DFT results

Formula  System  Method  Remark  E_seg relative to a substitutional site in bulk W (negative if bound) [eV]
Cl at the Σ3 (112)[1-10] symmetric tilt grain boundary in bcc W  substituting for W 0.9 Å from the boundary plane, one solute atom per 0.74 nm²  r²SCAN  this method missed its lab check  -0.87